| Formula | System | Functional | Remark | Calculated mean energy of the second-lowest minority-spin impurity band in the gap above the valence band edge [eV] | Calculated band bottom of the second-lowest minority spin impurity band in the band gap above the valence band maximum [eV] | Calculated E_top of the second-lowest minority-spin gap impurity band, referenced to E_V [eV] | Occupation of the second-lowest minority-spin in-gap impurity band [%] | Cd site projection of the second-lowest impurity band in the minority-spin gap [%] | Contribution of the neighbors of Cd to the second-lowest minority-spin impurity band in the gap [%] |
|---|---|---|---|---|---|---|---|---|---|
| 4H-SiC (P63mc) doped with cadmium to 1.3×10²¹ cm⁻³ (2.78% of the silicon sites) | periodic array of neutral dopants, site beside 4 C (hexagonal), at the undoped r2SCAN lattice, site symmetry 3m, no spin-orbit coupling | r²SCAN | not checked against measurements; another form is close in energy, and other methods may prefer it; the valence band edge is ill-defined | 0.58 | 0.45 | 1.02 | 4 | 19 | 39 |